HfSnS4 (space group P3m1) was studied in r2SCAN+D3(BJ), where its calculated Eg^dir equals 2.139 eV.
Within r2SCAN+SOC, Ti2HfRh3 (space group P4/mmm, No. 123) (lattice parameters set to Ti2NbRh3 values) is found to have a near-Fermi-level density of states (DOS, window half-width ≈ 0.2 eV) of 0.879 states/eV per atom.
MgTiRu2 (space group P4/mmm) was studied in r2SCAN, where its ρλ perpendicular to the c-axis equals 7.637 10⁻¹⁶ Ω m² and its ρ0λ along c equals 5.979 10⁻¹⁶ Ω m².
ordered ScSe0.5S0.5 (space group R-3m, No. 166) was studied in AM05, where its near-Fermi-level density of states (DOS, window half-width ≈ 0.2 eV) equals 0.492 states/eV per atom and its Fermi-surface average of vF equals 4.137 10⁵ m/s.
NbZn2Al (space group P4/mmm, No. 123) was studied in HSE06, where its formation energy per atom equals -0.3 eV/atom.
Nb4AsP3 (space group C2) (+1.5% biaxial strain in the (001) plane, other dimensions held) was studied in r2SCAN (remark: without LO-TO splitting), where its top zone-centre optical mode equals 373 cm^-1.
Within HISS, ordered Sr2AsCl0.5Br0.5 (space group P2/m, No. 10) ((100) plane strained biaxially by +2%, remaining dimensions unchanged) is found to have a calculated band gap of 2.2 eV.
AgCu2PSe4 (space group I-42m) was studied in r2SCANh, where its calculated Eg^dir equals 1.271 eV.